In2Ga2SSe3 in P3m1, neutral Se vacancy (site 2 of 3), under +1% of biaxial strain in the (0001) plane (on the ordered crystal's own axes), 32-atom cell, from the pure elements / r2SCAN+D4+SOC (remark: doubtful: it includes the strain energy of another functional's geometry) / formation energy E_f: 3.5 eV
trigonal Al2PSb(11-20) slab in #156, 4.1 Å thick film / HSEsol / ionisation energy: 6.0 eV
orthorhombic PtPdGe2(010) slab in #26, 12.3 Å thick film / GGA-PBEsol / vacuum work function: 4.8 eV
monoclinic As2Sb2Se3Te3 in #8 / PBE+D3(BJ) / E_f: -0.1 eV per atom
monoclinic Sn2SiGe3(010) slab in #8, 6.3 Å thick hydrogen-passivated film / GGA-PBEsol / ionisation energy: 4.6 eV
PdNi2 in Immm, (010) surface, 5.3 Å film / MEAM (force field) / surface energy σ: 1.8 J m-2
VSn2 in Fddd, (010) surface, 9.5 Å film / r²SCAN / D(E) averaged from about 0.2 eV below to about 0.2 eV above E_F: 0.672 states/eV per atom
hexagonal NbWS2Se2 in #187, neutral S_{Se}, supercell size: 24 atoms / GFN1-xTB (tight binding) / D(E) averaged from about 0.4 eV below to about 0.4 eV above E_F: 0.570 states/eV per atom
orthorhombic AlMo in #65 / GGA-PBEsol / D(E) averaged from about 0.2 eV below to about 0.2 eV above E_F: 0.589 states/eV per atom / ⟨v_F⟩: 6.497 10⁵ m/s
monoclinic InAl6(100) slab in #12, 14.2 Å thick film / GGA-PBEsol / surface energy σ: 0.9 J m-2
beta-MnO2 in P42/mnm, (001) surface, 5.7 Å film / GGA-PBEsol (remark: not the ground state) / vacuum work function: 5.6 eV [experiment: MnO2 (β, P42/mnm): work function 5.38 eV (pyrolytic, high vacuum after heat treatment)]
rhombohedral B2NP in #160 / MACE-MPA-0 (machine-learned potential) / volume: 9 Å³ per atom
monoclinic SnSi11 in #8 / PET-OMAD-S (machine-learned potential) / G_H: 43.87 GPa / aggregate Young's modulus Y (VRH): 111.6 GPa / Poisson's ratio ν_H in the Hill approximation: 0.272 / Vickers hardness predicted by an empirical model: 6.624 GPa
monoclinic MgCd4Zn3O8 in #6 / mBJ / calculated largest eigenvalue gap in the neighborhood of the Fermi level: 1.992 eV / calculated electronic gap between occupied and empty levels: 1.992 eV
tetragonal In6AlP7 in #119, neutral V_{In} (site 2 of 3), relative to the pure elements, supercell of 28 atoms / DFT-LDA / formation energy E_f: 4.3 eV
bcc In(110) slab, 13.5 Å thick film / GGA-PBE / vacuum work function: 3.8 eV [experiment: In (phase not stated): work function 4.12 eV (polycrystal or average over low-index faces)]